First-principles data

1. francium palladium fluoride Fr2PdF6 [Fm-3m]: r2SCAN strong-absorption edge at α = 10 × 10⁴ cm⁻¹ 4.256 eV, reflectance at 589 nm 6.965 %, 589 nm refractive index 1.717, 589 nm extinction coefficient 0.000, 193 nm refractive index 0.421, 193 nm extinction coefficient 0.204
2. LuScCu2O2Se2 [P4mm], -4.5% uniaxial strain along [110]: r2SCAN strong-absorption edge at α = 10 × 10⁴ cm⁻¹ 2.414 eV, reflectance at 589 nm 28.83 %, 589 nm refractive index 3.313, 193 nm refractive index 2.638, 193 nm extinction coefficient 2.106
3. CdGeO3 [R-3c]: HSE06 strong-absorption edge at α = 10 × 10⁴ cm⁻¹ 4.504 eV, reflectance at 589 nm 11.63 %, 589 nm refractive index 2.035, 589 nm extinction coefficient 0.000, 193 nm refractive index 2.307, 193 nm extinction coefficient 0.459
4. Mg2GeO4 [C2/m], on the lattice of Mg2SnO4: CAM-B3LYP (remark: doubtful: a control may not isolate what it is meant to, or may not be quite as described) strong-absorption edge at α = 10 × 10⁴ cm⁻¹ 8.156 eV, reflectance at 589 nm 5.228 %, 589 nm refractive index 1.593, 193 nm refractive index 1.716, 193 nm extinction coefficient 0.000; vs measured: unstrained Mg2GeO4 (spinel, Fd-3m): refractive index = 1.768 (at 589 nm)
5. Xe [Fmmm]: rVV10 strong-absorption edge at α = 10 × 10⁴ cm⁻¹ 6.411 eV, reflectance at 589 nm 6.043 %, 589 nm refractive index 1.652, 589 nm extinction coefficient 0.000, 193 nm refractive index 2.091, 193 nm extinction coefficient 0.154; vs measured: Xe (solid, Fm-3m): refractive index = 1.49 (40 K)
6. mercury beryllium sulfide HgBe4S5 [I-4]: PBE0 strong-absorption edge at α = 10 × 10⁴ cm⁻¹ 5.107 eV, reflectance at 589 nm 15.86 %, 589 nm refractive index 2.324, 589 nm extinction coefficient 0.000, 193 nm refractive index 2.371, 193 nm extinction coefficient 0.318
7. AgCuSO4 [I-4]: r2SCAN strong-absorption edge at α = 10 × 10⁴ cm⁻¹ 3.672 eV, reflectance at 589 nm 10.65 %, 589 nm refractive index 1.964, 589 nm extinction coefficient 0.086, 193 nm refractive index 2.078, 193 nm extinction coefficient 0.346
8. Cu2SiSe3 [Cc], +4.5% biaxial strain in the (100) plane: HSE06 strong-absorption edge at α = 10 × 10⁴ cm⁻¹ 1.569 eV, reflectance at 589 nm 30.11 %, 589 nm refractive index 3.164, 589 nm extinction coefficient 0.877, 193 nm refractive index 2.509, 193 nm extinction coefficient 1.438